Calculated properties

Compound  System  Functional  Remark  Result
alpha-GaN  phosphorus–gallium complex (P_N–Gaᵢ), charge +1, C1 symmetry, local vibrational mode: the 3rd highest of 4 found about its light atoms, in a phonon gap  r²SCAN  its lab check passed, but had no case like this  harmonic vibrational frequency 408 1/cm
Si(100)-(2×1), with one H on each dimer atom  band of the bend of CH bonded to two C (mixed with the C-C stretch of CH bonded to two C; the 3rd highest in wavenumber of 7 such; 2 modes per cell) at the reacting site after the step Si-H* + CoCp2 → Si-C5H5* + CoH(C5H5), 1.2 nm² cell  GGA-PBEsol  the product may have lower forms  harmonic freq. (intensity-weighted avg.) 1059 1/cm